Computed values

Calculations on MoCp(CO) adsorbed on Mo(110) with rev-vdW-DF2 (remark: close to its periodic image, so may depend on the cell's size) yield a net Bader charge on the adsorbate of -2.00 e, a work function change on adsorption (one adsorbate per 1.12 nm²) of -0.71 eV and a highest harmonic wavenumber of the adsorbate of 3095 cm-1.